compound & space group & case & functional & remark & highest optical phonon frequency at Γ [cm⁻¹] \\
\hline
HfZrPtSe6 & P3m1 & - & r2SCAN+rVV10 & without LO-TO splitting & 267 \\
RbHS & #63 & at 3 GPa, started as Cmcm & r2SCAN & without LO-TO splitting & 2664 \\